DFT results

At the PET-OMat-S (machine-learned potential) level, MoW₂O₉ (space group Cmmm) (remark: doubtful: the cell and its end members may not have kept one structure) shows an enthalpy of mixing ΔH_mix from the P6/mmm end members WO₃ and MoO₃ of 2.951 meV per atom.